NbS3-HP, (10-1)-oriented surface, top layer S, then 2 S by r2SCAN+rVV10 -> vertical relaxation of surface sulfur (negative towards the centre of the slab) 0.04 Å
V3Te4 (No. 12), (110)-oriented surface, top layer Te, then V and Te by r2SCAN -> vertical relaxation of surface tellurium (negative towards the centre of the slab) 0.09 Å
clausthalite (PbSe), (210)-oriented surface, top layer PbSe, then PbSe by r2SCAN+rVV10 -> vertical relaxation of surface lead (negative towards the centre of the slab) -0.24 Å, vertical relaxation of surface selenium (negative towards the centre of the slab) -0.12 Å
AuCu3-type ScIn3, (111)-oriented surface, top layer ScIn3, then ScIn3 by r2SCAN -> vertical relaxation of surface scandium (negative towards the centre of the slab) -0.16 Å, vertical relaxation of surface indium (negative towards the centre of the slab) 0.24 Å
C4H6O7Sr (No. 4), (100)-oriented surface, top layer O, then half a layer of H and H by r2SCAN+rVV10 -> vertical relaxation of surface oxygen (negative towards the centre of the slab) -0.17 Å
TeSe2 (No. 12), (001)-oriented surface, top layer half a layer of Te, then Se by r2SCAN+rVV10 -> vertical relaxation of surface tellurium (negative towards the centre of the slab) -0.28 Å
Sb2Te2S (No. 62), (110)-oriented surface, top layer Te, then Te, Sb and Sb by r2SCAN+rVV10 -> vertical relaxation of surface tellurium (negative towards the centre of the slab) 0.07 Å
Ba5LaO6 (No. 12), (131)-oriented surface, top layer O, then Ba5LaO4 by r2SCAN -> vertical relaxation of surface oxygen (negative towards the centre of the slab) -0.41 Å
FePd3 (I4/mmm), (112) surface, ending in FePd3 over FePd3 by r2SCAN -> vertical relaxation of surface iron (negative towards the centre of the slab) -0.17 Å, vertical relaxation of surface palladium (negative towards the centre of the slab) 0.01 Å
Mg2ZnSeS2 (No. 36), (010)-oriented surface, top layer Mg2ZnSeS2, then Mg2ZnSeS2 by r2SCAN -> vertical relaxation of surface zinc (negative towards the centre of the slab) -0.54 Å, vertical relaxation of surface sulfur (negative towards the centre of the slab) 0.09 Å, vertical relaxation of surface magnesium (negative towards the centre of the slab) -0.46 Å, vertical relaxation of surface selenium (negative towards the centre of the slab) 0.18 Å
SrTi(PO4)2 (C2/c), (311) surface, ending in half a plane of O over half a plane of O and O by r2SCAN -> vertical relaxation of surface oxygen (negative towards the centre of the slab) -0.17 Å
BaCo2(PO4)2 (No. 148), (0001)-oriented surface, top layer Co, then 3 O by r2SCAN+U -> vertical relaxation of surface cobalt (negative towards the centre of the slab) -0.66 Å